First-principles data

[PBEsol] triclinic In2HgTe2 (P-1), Te_{i}^{×}, 30-site supercell (remark: doubtful: a label or description may not fit the structure that was computed): maximum change in position of a host atom = 2.825 Å
[r2SCAN+D3(BJ)] V2WMoS8 (P-6m2), neutral Li interstitial, 36-atom cell: maximum change in position of a host atom = 1.392 Å
[r2SCAN] Mg14NbCu (P-6m2), neutral H interstitial, 48-atom cell: maximum change in position of a host atom = 0.131 Å
[r2SCAN] tetragonal Ba2ZnN2 (I4/mmm), Ba_{i}^{×}, 25-site supercell: maximum change in position of a host atom = 0.634 Å
[PBEsol] SnGe13 (Imm2), neutral Ge interstitial, 28-atom cell: maximum change in position of a host atom = 0.231 Å
[r2SCAN] monoclinic HfTi3Ni3Si5 (Pm), Si_{Ti}^{×} (next to 3 Ni, 7 Si and 2 Ti), 24-site supercell (remark: doubtful: a reported test of magnetic order or of stability may not show what is said of it): maximum change in position of a host atom = 1.491 Å
[r2SCAN] rhombohedral CaIn2SnO6 (R3), Ca_{i}^{×}, 30-site supercell: maximum change in position of a host atom = 0.645 Å
[r2SCAN] SrLaAgS2Te (Cmcm), neutral Te vacancy, 36-atom cell: maximum change in position of a host atom = 0.839 Å
[r2SCAN] rhombohedral Pt3Cu4 (R3), B_{i}^{×}, 28-site supercell: maximum change in position of a host atom = 0.119 Å
[r2SCAN] MgCd5S2Te4 (P1), neutral H interstitial, 24-atom cell: maximum change in position of a host atom = 0.540 Å
[r2SCAN] HgMnO3 (R-3), neutral H interstitial, 30-atom cell: maximum change in position of a host atom = 0.635 Å
[r2SCAN] ScGa3Al2N6 (R3), neutral Ga interstitial, 48-atom cell: maximum change in position of a host atom = 1.110 Å
[r2SCAN] triclinic Hf2Nb2C3 (P-1), Nb_{i}^{×}, 35-site supercell: maximum change in position of a host atom = 0.442 Å
[r2SCAN] tetragonal MgTi2Rh3 (P4/mmm), B_{i}^{×}, 24-site supercell: maximum change in position of a host atom = 0.530 Å
[r2SCAN+D3(BJ)] Hf4Se5Te3 (Pm), neutral Te interstitial, 24-atom cell: maximum change in position of a host atom = 1.318 Å
[HSE06] monoclinic NiSiO3 (C2/c), V_{O}^{×} (site 1 of 3), 40-site supercell (remark: doubtful: the run may have ended in a false, metastable or unconverged electronic or spin state): maximum change in position of a host atom = 0.459 Å